Calculated properties

With r²SCAN+rVV10, we obtain for BaCuS3Sc (Cmcm, no. 63) a ρ of 4.49 g/cm3, an energy relative to the most stable decomposition products of -72 meV/atom and an atomization energy per atom of 5.22 eV atom⁻¹.
Calculations on GaO3Sc (C2/m, no. 12) with DFT-r2SCAN yield a ρ of 4.59 g/cm3, an energy relative to the most stable decomposition products of 0 meV/atom and an atomization energy per atom of 6.05 eV atom⁻¹.